Simulation summary

formula	symmetry	theory	result
VRuAs	Pnma	r2SCAN	average Bader volume of V 10.8 Å^3; average Bader volume of Ru 16.7 Å^3; average Bader volume of As 16.2 Å^3
PtSc6I10	P-1	r²SCAN+rVV10	average Bader volume of Pt 36.9 Å^3; average Bader volume of Sc 12.0 Å^3; average Bader volume of I 44.4 Å^3
RaAlSi5O2N7	P1	r2SCAN	average Bader volume of Ra 29.2 Å^3; average Bader volume of Al 3.6 Å^3; average Bader volume of Si 3.1 Å^3; average Bader volume of O 15.5 Å^3; average Bader volume of N 16.7 Å^3
Ag6BrCl5	P3m1	r²SCAN+rVV10	average Bader volume of Ag 22.1 Å^3; average Bader volume of Br 30.6 Å^3; average Bader volume of Cl 26.3 Å^3
YbNi4Ga	Cmmm	r2SCAN	average Bader volume of Yb 14.6 Å^3; average Bader volume of Ni 13.4 Å^3; average Bader volume of Ga 13.9 Å^3
C15H18O3S	P21	r²SCAN+rVV10	average Bader volume of C 9.4 Å^3; average Bader volume of H 6.2 Å^3; average Bader volume of O 17.6 Å^3; average Bader volume of S 6.8 Å^3
Ba5P4	Cmce	r²SCAN+rVV10	average Bader volume of Ba 28.6 Å^3; average Bader volume of P 36.9 Å^3
ScMg2In3	P-1	r2SCAN	average Bader volume of Sc 14.1 Å^3; average Bader volume of Mg 9.8 Å^3; average Bader volume of In 34.3 Å^3
Ca2Cu3AgSb4	P-4m2	r2SCAN	average Bader volume of Ca 15.4 Å^3; average Bader volume of Cu 17.0 Å^3; average Bader volume of Ag 21.3 Å^3; average Bader volume of Sb 30.2 Å^3
SrAu3Si	P4/nmm	r2SCAN	average Bader volume of Sr 18.5 Å^3; average Bader volume of Au 25.1 Å^3; average Bader volume of Si 13.5 Å^3
Mn3FeSn2(PO4)6	P1	r²SCAN+U	average Bader volume of Mn 9.5 Å^3; average Bader volume of Fe 7.7 Å^3; average Bader volume of Sn 11.0 Å^3; average Bader volume of P 2.9 Å^3; average Bader volume of O 15.2 Å^3
La3As2O	Pnma	r²SCAN+rVV10	average Bader volume of La 23.0 Å^3; average Bader volume of As 36.1 Å^3; average Bader volume of O 13.8 Å^3
Li2ScNpO6	R3	r2SCAN	average Bader volume of Li 3.1 Å^3; average Bader volume of Sc 8.4 Å^3; average Bader volume of Np 13.0 Å^3; average Bader volume of O 14.2 Å^3
K4Ba2GeSb4	Cc	r²SCAN+rVV10	average Bader volume of K 24.7 Å^3; average Bader volume of Ba 31.4 Å^3; average Bader volume of Ge 23.2 Å^3; average Bader volume of Sb 57.8 Å^3
LaVSe4	P-1	r²SCAN+rVV10	average Bader volume of La 22.3 Å^3; average Bader volume of V 10.5 Å^3; average Bader volume of Se 35.3 Å^3
Sr2Pt4Al3Sn	P-4m2	r2SCAN	average Bader volume of Sr 17.8 Å^3; average Bader volume of Pt 31.2 Å^3; average Bader volume of Al 8.0 Å^3; average Bader volume of Sn 20.4 Å^3